First-principles data

Formula  System  Functional  Remark  Result
fluorinated monoclinic HfO2(-111) with 18.3 × 10¹⁴ F atoms/cm²  one impact of a neutral 15 eV Ar atom, incident at 90° to the surface plane, undeflected path 1.14 Å from F and 1.30 Å from Hf, respectively 1.0 Å above and 0.5 Å below the highest host atom, depth positive below that atom, target temperature 0 K  r2SCAN molecular dynamics  the total energy wasn't well conserved; one trajectory, not a mean  E_kin of the slab at 82.1 fs 4.36 eV; E_kin of the slab at 127.1 fs 5.58 eV; E_kin of the slab at 145.1 fs 5.72 eV; E_kin of the slab at 163.1 fs 5.84 eV; E_kin of the slab at 199.1 fs 4.47 eV; E_kin of the slab at 241.1 fs 5.18 eV
bare W(100)  one impact of a neutral 8 eV He atom, incident along the normal, on a line that passes 1.21 Å from W at the top and 1.58 Å from W at the top, slab at 0 K, depths below the host's highest atom, negative above it  r2SCAN molecular dynamics  one trajectory, not a mean  E_kin of the slab at 0.7 fs 0.00 eV; E_kin of the slab at 4 fs 0.00 eV; E_kin of the slab at 7.4 fs 0.00 eV; E_kin of the slab at 10.9 fs 0.00 eV; E_kin of the slab at 16.1 fs 0.08 eV; E_kin of the slab at 20.4 fs 0.35 eV
bare Pt(111)  one impact of a neutral 4 eV Xe atom, incident at 45° from the normal, on a line that passes 1.30 Å from Pt at the top and 0.93 Å from Pt at the top, slab at 0 K, depths below the host's highest atom, negative above it  r2SCAN molecular dynamics  one trajectory, not a mean  E_kin of the slab at 436.2 fs 0.76 eV; E_kin of the slab at 478.2 fs 0.49 eV
(0001) facet of a graphite crystal  one impact of a neutral 14 eV Ar atom, angle to normal: 45°, impact parameters: 1.90 Å and 1.47 Å (two top-layer C atoms), slab temperature: 0 K, depth origin: topmost host atom, positive downward  r2SCAN molecular dynamics  one trajectory, not a mean  E_kin of the slab at 146.6 fs 4.09 eV
bare Si(100), with buckled dimers (p(2×2))  one impact of a neutral 50 eV Ar atom, incident along the normal, aimed at a point 0.1 Å from the highest Si atom, on a line that passes 0.10 Å from Si at the top and 1.82 Å from Si 1.4 Å below the top, slab at 0 K, depths below the host's highest atom, negative above it  r2SCAN molecular dynamics  one trajectory, not a mean  E_kin of the slab at 33.1 fs 43.82 eV; E_kin of the slab at 65.4 fs 34.11 eV; E_kin of the slab at 148.3 fs 8.70 eV; E_kin of the slab at 226.3 fs 7.05 eV; E_kin of the slab at 283.3 fs 7.43 eV; E_kin of the slab at 337.3 fs 5.76 eV